Computed values

crystal; symmetry; case; method; remark; surface formation energy [J/m²]
Sr2GeO4; Fddd; (010) surface, 7.8 Å film; optB86b-vdW; doubtful: it includes the strain energy of another functional's geometry; 1.2